DFT results

adsorbate-free rutile-type SnO2(110), ordered monolayer of the thiol C12H23F3S (R-SH → RS* + H*, R = 12,12,12-trifluorododecyl, H* on a surface anion) by rev-vdW-DF2 (remark: this kind of calculation missed its lab check; sensitive to the slab's thickness) -> packing density with the lowest energy per molecule (out of 2.33, 3.11 and 4.66) 2.33 molecules/nm²
the gas-phase insertion Si(CH3)4 + GeH2 → CH3GeH2Si(CH3)2CH3 by transition-state theory with Eckart tunneling on ωB97M-V//ωB97X-D3(BJ) (remark: this method missed its lab check on rates; may be far slower at low pressure) -> log10 of the reaction probability per collision (100 °C, high-pressure limit) -15.1, log10 of the reaction probability per collision (200 °C, high-pressure limit) -12.9, log10 of the reaction probability per collision (300 °C, high-pressure limit) -11.4, log10 of the reaction probability per collision (400 °C, high-pressure limit) -10.4
amorphous GaZnO_x (Ga/Zn = 2/1), O atom (bonded to 2 Ga and 1 Zn; 2.91 Å from the defect) at interstitial H (charge -1; as H on metal; nearest metals Ga at 1.5 Å, Ga at 2.6 Å, Ga at 2.8 Å, Ga at 3.1 Å and Zn at 3.1 Å) by r2SCAN meta-GGA (remark: such values missed their lab check; a learned potential made the glass; usually not the lowest form at this charge; includes a lasting rearrangement of the glass) -> quadrupole coupling C_Q of ¹⁷O 5.10 MHz, field-gradient asymmetry η 0.46
silver (Ag) [No. 225], P substituting for Ag at the (111) coherent twin boundary by PBEsol on rescaled r2SCAN geometries (VASP) (remark: not checked against measurements) -> segregation energy (on the site nearest the fault plane, negative if bound) -0.040 eV
α-cristobalite SiO2(101) with 4.9 single silanols per nm², etch step (*O)3Si(CF3) + HCl(g) → (*O)3SiCl + CHF3(g) (HCl replacing CF3), 1.63 nm² cell by transition-state theory on HSE06-D3(BJ)//r2SCAN+rVV10 (remark: r2SCAN+rVV10 missed its lab check on barriers) -> log10 of the rate constant of crossing the barrier in s⁻¹ (from the adsorbed state, 25 °C) -34.1, log10 of the rate constant of crossing the barrier in s⁻¹ (from the adsorbed state, 250 °C) -14.1, log10 of the rate constant of crossing the barrier in s⁻¹ (from the adsorbed state, 600 °C) -3.5
bare GaN(10-10), gain peak (mostly the symmetric C-H stretch of CH3 bonded to Si) in the infrared difference spectrum (after less before, reacting groups only, field normal to the surface, 20 cm-1 line width) of the step SiMe3(NMe2) → SiMe3* + NMe2*, 1.0 nm² cell by r2SCAN+rVV10 (remark: the product may have lower forms) -> harmonic wavenumber 3014 cm-1
bare Rh(111), surface Rh atom (bonded to H and 9 Rh; level with the adsorbate-free surface's top heavy atom; one of 3 alike) beside reacted HI (split into I (on Rh) and H (on Rh)), coverage 1.01 per nm² by r2SCAN ΔSCF on r2SCAN+rVV10 geometries (remark: its lab check passed, but had no case like this; other products may be lower) -> core-level Rh 3d5/2 binding energy (from the Fermi level, calibrated to one measured line) 306.80 eV, core-level Rh 3d5/2 binding-energy shift (relative to the substrate's own line) -0.42 eV, initial-state part of the Rh 3d5/2 shift (relative to the substrate's own line) -0.47 eV, final-state (screening) part of the Rh 3d5/2 shift (relative to the substrate's own line) 0.05 eV
H-decorated C_Si near the interface of SiO2 on 4H-SiC(11-20), 0.9 Å deep in the 4H-SiC, measured from interface 1 by HISS (remark: one site in one model; not checked against measurements) -> passivation reaction energy (negative if exothermic) exchanging atoms with H2 molecules (Fermi level at mid-gap of 4H-SiC) -0.44 eV
HfO2:Al,Mo (12.5 and 6.25 cat%, respectively) in the monoclinic P21/c phase, zero pressure, one Hf26Al4Mo2O64 SQS by r2SCAN meta-GGA (remark: not checked against measurements) -> shortest edge of the pseudocubic cell 5.068 Å, middle edge of the pseudocubic cell 5.086 Å, longest edge of the pseudocubic cell 5.316 Å
HCOOH* → HCO* + OH* on Mo(321) precovered with 7.2 Cl atoms/nm², periodic surface cell of 1.11 square nanometres by rev-vdW-DF2 -> C-O distance in the transition state (breaking bond) 1.80 Å, magnitude of the transition state's imaginary frequency (rigid slab) 303 cm-1, net Bader charge on the adsorbate in the transition state -0.95 e, zero-point correction to the forward barrier -0.04 eV
α-phase Ga2O3 (space group R-3c) with 3.12% of the Ga atoms replaced by Ce (1.3×10²¹ cm⁻³), regularly spaced neutral dopants, constrained to the pristine r2SCAN cell, no SO coupling by r2SCAN meta-GGA (remark: not checked against measurements; one dopant per cell can't show mixed charge states; dopant states pin the Fermi level, so the carrier count is an estimate) -> number of free electrons per dopant 0.22
reaction Al(N(CH3)2)2(Cp)* → Al(N(CH3)2)(Cp)* + N(CH3)2* on Al/Cu-terminated θ-CuAl2(101) by rev-vdW-DF2 (remark: this method puts whole depositions too far uphill; the surface itself rearranges) -> reaction energy (each species adsorbed separately) -0.25 eV